Computed values

crystal & theory & remark & diffusion barrier of the F_RuV_Ru pair along [0001] [eV] & diffusion barrier of the F_RuV_Ru pair along [5-720] [eV] & fluorine interstitial migration energy in the [0001] direction [eV] & fluorine interstitial migration energy in the [5-720] direction [eV] \\
\hline
F diffusion along the Σ13 (31-40)[0001] symmetric tilt grain boundary in hcp Ru & RPBE & the same calculation in r2SCAN missed its lab check & 1.43 & 1.58 & 1.01 & 1.66 \\